Simulation summary

crystal	space group	system	method	vacuum work function [eV]
Hf4VC5 (001) surface	I4/mmm, #139	11.2 Å slab	HSE06 hybrid DFT	3.95
ZrRu2Si2	I4/mmm	(100) surface, 6.1 Å film	vdW-DF2	4.88
Ti2Bi (100) surface	I4/mmm, #139	6.1 Å slab	r2SCAN+SOC	4.04
Zr3Se	-	(110)-oriented film, ~8 Å thick, outermost Zr replaced by Sn	HSE06 hybrid DFT	4.28